Computed values

We ran rVV10 on S₂Se₂TiZr [P3̄m1, no. 164] (under an applied pressure of 6 GPa) (remark: without LO-TO splitting) and found that its highest-frequency Γ mode without LO–TO splitting is 358 cm-1. When Ag₂CdS₂Se₂Si [Fmm2, no. 42] is calculated with PET-OMat-S (machine-learned potential) (remark: without LO-TO splitting), the highest-frequency Γ mode without LO–TO splitting is 446 cm-1. When Ca₂IrN₂Rh [Pmmm, no. 47] is calculated with r2SCAN meta-GGA (remark: without LO-TO splitting), the highest-frequency Γ mode without LO–TO splitting is 903 cm-1. We ran BEEF-vdW on Ag₃S₃TaTe [R3m, no. 160] (remark: without LO-TO splitting) and found that its highest-frequency Γ mode without LO–TO splitting is 385 cm-1.